{"formula": "Pd₂Sc₃", "sg": "P4/mbm, no. 127", "xc": "r²SCAN", "real part of the dielectric function at 633 nm": -6.3, "imaginary permittivity ε″ at 633 nm": 13}
{"formula": "Fe3Al", "sg": "Immm", "xc": "r²SCAN", "real part of the dielectric function at 633 nm": -2.8, "imaginary permittivity ε″ at 633 nm": 18}
{"formula": "Rh₂Y₅Sb", "sg": "I4/mcm, no. 140", "xc": "r²SCAN", "real part of the dielectric function at 633 nm": 1.3, "imaginary permittivity ε″ at 633 nm": 16}
{"formula": "Mg6Rh5In", "sg": "Immm", "xc": "r²SCAN", "real part of the dielectric function at 633 nm": -10, "imaginary permittivity ε″ at 633 nm": 19}
{"formula": "MgSc₃S", "sg": "Pm-3m, no. 221", "xc": "r²SCAN", "real part of the dielectric function at 633 nm": 1.7, "imaginary permittivity ε″ at 633 nm": 18}
{"formula": "MgCuSn", "sg": "P-62m", "xc": "r²SCAN", "real part of the dielectric function at 633 nm": -4.9, "imaginary permittivity ε″ at 633 nm": 22}
{"formula": "Li2Sc2IrPdSn2", "sg": "P-4m2", "xc": "r²SCAN", "real part of the dielectric function at 633 nm": 20, "imaginary permittivity ε″ at 633 nm": 8.3}
{"formula": "CrMo₄Ta₃", "sg": "P4/mmm, no. 123", "xc": "r²SCAN", "real part of the dielectric function at 633 nm": -3.7, "imaginary permittivity ε″ at 633 nm": 27}
{"formula": "BiZrHf", "sg": "P4/nmm, no. 129", "xc": "r²SCAN", "real part of the dielectric function at 633 nm": 4.2, "imaginary permittivity ε″ at 633 nm": 21}
{"formula": "UNiGa5", "sg": "P4/mmm", "xc": "r²SCAN", "real part of the dielectric function at 633 nm": 0.50, "imaginary permittivity ε″ at 633 nm": 31}
{"formula": "selenospinel Rh₂CuSe₄", "xc": "r²SCAN", "real part of the dielectric function at 633 nm": 8.9, "imaginary permittivity ε″ at 633 nm": 15}
{"formula": "C₂₄H₁₂Cl₄N₄O₂S₈", "sg": "P-1, no. 2", "xc": "r2SCAN+rVV10", "real part of the dielectric function at 633 nm": 5.0, "imaginary permittivity ε″ at 633 nm": 0.14}
{"formula": "CaAuCdIn", "sg": "Cmc21", "xc": "r²SCAN", "real part of the dielectric function at 633 nm": -0.66, "imaginary permittivity ε″ at 633 nm": 19}
{"formula": "AlNb₄C₂As", "sg": "P-6m2, no. 187", "xc": "r²SCAN", "real part of the dielectric function at 633 nm": 6.1, "imaginary permittivity ε″ at 633 nm": 23}
{"formula": "Mo₃Nb₂Ti₂", "sg": "C2/m, no. 12", "xc": "r²SCAN", "real part of the dielectric function at 633 nm": -4.3, "imaginary permittivity ε″ at 633 nm": 28}
{"formula": "NiY₂As", "sg": "Amm2, no. 38", "xc": "r²SCAN", "real part of the dielectric function at 633 nm": 5.3, "imaginary permittivity ε″ at 633 nm": 15}
{"formula": "CuMnCaAs₂", "sg": "I-4m2, no. 119", "xc": "r²SCAN", "real part of the dielectric function at 633 nm": 5.1, "imaginary permittivity ε″ at 633 nm": 8.1}
{"formula": "La3Pd2CuAl3", "sg": "P-62m", "xc": "r²SCAN", "real part of the dielectric function at 633 nm": -3.8, "imaginary permittivity ε″ at 633 nm": 22}
{"formula": "Au₃Cs₄As", "sg": "Pmm2, no. 25", "xc": "r²SCAN", "real part of the dielectric function at 633 nm": 6.6, "imaginary permittivity ε″ at 633 nm": 8.2}
{"formula": "ScHf3S6", "sg": "C2/m", "xc": "r²SCAN", "real part of the dielectric function at 633 nm": -0.30, "imaginary permittivity ε″ at 633 nm": 2.7}
{"formula": "LaCuGa2", "sg": "Cmmm", "xc": "r²SCAN", "real part of the dielectric function at 633 nm": -0.51, "imaginary permittivity ε″ at 633 nm": 15}
{"formula": "Mg4PtBi", "sg": "C2/c", "xc": "r²SCAN", "real part of the dielectric function at 633 nm": -3.1, "imaginary permittivity ε″ at 633 nm": 21}
{"formula": "ZrSc", "sg": "C2/m, no. 12", "xc": "r²SCAN", "real part of the dielectric function at 633 nm": 1.9, "imaginary permittivity ε″ at 633 nm": 27}
{"formula": "Sn₂PdLa", "sg": "Cmcm, no. 63", "xc": "r²SCAN", "real part of the dielectric function at 633 nm": 0.48, "imaginary permittivity ε″ at 633 nm": 16}
{"formula": "AuAgLa₂Ge₂", "sg": "P3m1, no. 156", "xc": "r²SCAN", "real part of the dielectric function at 633 nm": -1.4, "imaginary permittivity ε″ at 633 nm": 18}
{"formula": "Ba₅Si₃F", "sg": "I4/mcm, no. 140", "xc": "r²SCAN", "real part of the dielectric function at 633 nm": 3.4, "imaginary permittivity ε″ at 633 nm": 15}
{"formula": "Zr₄ON", "sg": "C2/c, no. 15", "xc": "r²SCAN", "real part of the dielectric function at 633 nm": -0.44, "imaginary permittivity ε″ at 633 nm": 18}
{"formula": "CoFeYSi₂", "sg": "I-4m2, no. 119", "xc": "r²SCAN", "real part of the dielectric function at 633 nm": -0.89, "imaginary permittivity ε″ at 633 nm": 13}
{"formula": "ScYCSe", "sg": "P-3m1, no. 164", "xc": "r²SCAN", "real part of the dielectric function at 633 nm": 12, "imaginary permittivity ε″ at 633 nm": 9.0}
{"formula": "ZnPt₃Pd₂", "sg": "Fddd, no. 70", "xc": "r²SCAN", "real part of the dielectric function at 633 nm": -15, "imaginary permittivity ε″ at 633 nm": 19}
{"formula": "GaTi₄SbN₂", "sg": "P-6m2, no. 187", "xc": "r²SCAN", "real part of the dielectric function at 633 nm": -0.18, "imaginary permittivity ε″ at 633 nm": 21}
{"formula": "Sn₂PtBa₂", "sg": "C2/m, no. 12", "xc": "r²SCAN", "real part of the dielectric function at 633 nm": 3.5, "imaginary permittivity ε″ at 633 nm": 11}